Calculated properties

Task: estimate the rev-vdW-DF2 result for a neutral Se vacancy (site 2 of 3) in As2Se3 [C2/m] (30-atom cell, As-rich) (remark: doubtful: the cell's symmetry or starting geometry may have kept it from a lower structure).
Answer: ΔEf 1.05 eV

Q: What does HSE06 give for the (100) face of Fr₂PtH₂ [I4/mmm, #139] (6.6 Å slab)?
A: The vacuum work function is 2.54 eV.

Q: What does PBEsol+DMFT give for TaMoSiC₃ [Cm, #8]?
A: The calculated band gap Eg is 0.00 eV.

Q: What does HSE06 give for Sn on the Sb site (Sn_Sb) (site 1 of 2) in ordered In₀.₇₅Ga₀.₂₅Sb [C2, #5] (1 in every 12 substituted) (remark: doubtful: it includes the strain energy of another functional's geometry)?
A: The energy of substitution is 0.21 eV.

Q: What does BEEF-vdW give for the neutral Ge vacancy (V_Ge) (site 2 of 7) in SnGe₁₃ [Imm2, #44] (Ge-rich case, periodic cell with 28 atoms) (remark: doubtful: it includes the strain energy of another functional's geometry)?
A: The ΔEf is 0.98 eV.

Task: estimate the SevenNet-0 (machine-learned potential) result for the (001) face of SrN [C2/m, #12] (6.6 Å slab).
Answer: surface formation energy 0.32 J/m²

Task: estimate the r2SCAN+rVV10 result for a neutral Al vacancy (next to 1 P and 3 Sb) in Al4PAsSb2 [R3m] (32-atom cell) (remark: doubtful: the moment doesn't fit the electron count, so bands are partly filled on this k-mesh).
Answer: M_tot per cell 0.814 μ_B and maximum atom-resolved spin moment 0.225 μ_B

Q: What does HSE06 give for the (110) surface of ZrNiCuAl [F-43m] (4.3 Å film)?
A: The E_vac − E_CBM is 3.65 eV.

Q: What does r2SCAN give for the (10-10) face of MnGe [P6/mmm, #191] (11.6 Å slab)?
A: The magnetic moment per atom is 1.30 μB/atom.

Task: estimate the r2SCAN result for a neutral Ge-on-Sn antisite (Ge_Sn) (site 2 of 4) in Sn₄Ge₃Si₅ [Pmm2, #25] (24-atom supercell).
Answer: average nearest-neighbor outward relaxation at the defect site -0.129 Å and displacement d_max of the most displaced host atom 0.131 Å

Task: estimate the MS0 result for hexagonal Ga2S3 [P61] (remark: doubtful: it includes the strain energy of another functional's geometry).
Answer: E_form -0.72 eV atom⁻¹
In experiments on Ga2S3 (Cc), the formation enthalpy is -516.3 kJ/mol, or -1.07 eV/atom (298 K).

Q: What does r2SCAN give for Ni₅Ga₂Sb [I4/mmm, #139]?
A: The lattice parameter a is 3.741 Å, the lattice constant c is 14.04 Å, the ρ is 9.373 g/cm3, the mean distance to the closest neighbouring atom is 2.498 Å and the shortest interatomic distance is 2.454 Å.